r2SCAN+U predicts that Mn2SiO4 (Imma) has a formation energy from the elements of -2.49 eV/atom. As measured, Mn2SiO4 (tephroite, Pnma) has a formation enthalpy of -1725 kJ/mol, or -2.5545 eV/atom (298 K).

r2SCAN+rVV10 gives Cm3O3(BO3) (C2/m, #12) a formation energy from the elements of -3.39 eV/atom.